Compound & Symmetry & System & Theory & Remark & Result \\
\hline
Ru(0001) (clean surface) & - & C atom (in C10H10ClHf; bonded to H, 2 C and Hf; one of 8 alike) of reacted HfCp2Cl2 (split into C10H10ClHf (on Ru) and Cl (on Ru)), at a coverage of 0.99/nm² & r2SCAN on r2SCAN+rVV10 geometries & other products may be lower; a charge-transfer final state, so the main line may lie higher & Bader charge on core-ionised C, counting the hole's positive charge -1.29 e; change in adsorbate Bader electron population from the ground state to the core-hole state (overestimates electron transfer) 0.79 \\
Al2Y & Fd-3m & r2SCAN structure & DFT-PBEsol & - & ρ₀λ product (constant mean free path approximation) 17.0 ×10⁻¹⁶ Ω m² \\
amorphous In-Zn mixed oxide with a molar In-to-Zn ratio of 1:3 & - & Zn atom (with a share of the trapped electrons; neighbours O at 1.95, 1.98 and 2.10 Å; nearest metal Zn at 2.51 Å; 1.63 Å from the defect) at an O vacancy (charge 0; the missing O was bonded to 2 In and 2 Zn; nearest metals Zn at 1.6 Å, In at 2.0 Å, Zn at 2.2 Å, In at 2.6 Å and Zn at 2.7 Å) & HSE06 on r2SCAN geometries & such values missed their lab check; a learned potential made the glass; it may ionize in a larger cell & ⁶⁷Zn quadrupolar coupling constant C_Q 14.9 MHz; electric field gradient asymmetry parameter 0.53 \\
splitting of a free TaO$_2$I molecule into neutral TaOI and O fragments & - & - & B2GP-PLYP-D3(BJ)//ωB97X-D3(BJ) & not checked against measurements; a ground state's spin is unsure & bond dissociation energy D_0 7.15 eV \\
elementary step Si$_3$H$_8$(ads) + I(ads) → SiH$_3$SiH$_2$SiH$_2$(ads) + HI(ads) on the Si-terminated (110) surface of Mo$_3$Si & - & - & r2SCAN+rVV10//rev-vdW-DF2 & not checked against measurements; an adsorbate has partly split & ΔE$_{rxn}$ (species adsorbed separately) 0.90 eV \\
single Nb atom on defective monolayer h-BN (free-standing, single N vacancy) & - & relaxed adsorption geometry, approach from above, periodic sheet of 71 atoms & HSE06+rVV10 on r2SCAN+rVV10 geometries & - & absolute HOMO level on the vacuum scale, atom side -4.21 eV; ε$_{LUMO}$ relative to E$_{vac}$ on the atom's side -2.57 eV \\
Cl-adsorbed TiN(100) (θ = 1.4 Cl/nm², initially adsorbate-free surface) & - & reaction 1/2 Cl2(g) → Cl(surface), 0.71 nm² surface cell & rev-vdW-DF2//r2SCAN+rVV10 & not checked against measurements & mean energy change of the reaction on going from zero to this coverage -2.51 eV \\
α-cristobalite SiO2(101) with 4.9 single silanols per nm² & - & O atom (bonded to C and Nb; one of 5 alike) of intact adsorbed Nb(OEt)5, coverage 0.61 per nm² & r2SCAN ΔSCF on r2SCAN+rVV10 geometries & not checked against measurements & core-level O 1s binding-energy shift (relative to O bonded to C and Nb in gaseous Nb(OEt)5) -0.33 eV; initial-state part of the O 1s shift (relative to O bonded to C and Nb in gaseous Nb(OEt)5) 0.21 eV; final-state (screening) part of the O 1s shift (relative to O bonded to C and Nb in gaseous Nb(OEt)5) -0.54 eV \\